First-principles data

HSE06 run on orthorhombic C1 Ge9 (Imm2, #44), (100) face, 7.7 Å thick film finished: calculated smallest direct gap = 0.737 eV
PBEsol run on orthorhombic As3 In1 Pd4 Sr2 (C222, #21), La_Sr, site fraction 1/6 finished: mean density of states in a window of roughly ±0.4 eV centred on EF = 0.529 states/eV per atom
r²SCAN run on monoclinic In1 N3 Sc1 Y1 (P2/m, #10), C_N (next to 3 In, 1 Sc and 2 Y), site fraction 1/12 finished: lattice constant a = 5.802 angstrom, cell parameter along the b axis = 3.352 angstrom, lattice parameter c = 8.046 angstrom, average of the 6 shortest interatomic distances from the doping site = 2.344 angstrom, relative change in mean atomic volume = 0.970 %
rev-vdW-DF2 run on hexagonal niobium(IV) selenide (P63/mmc, #194), Zn_Nb (site 1 of 2), site fraction 1/12 (remark: doubtful: it includes the strain energy of another functional's geometry) finished: substitution energy E_sub = 2.5 eV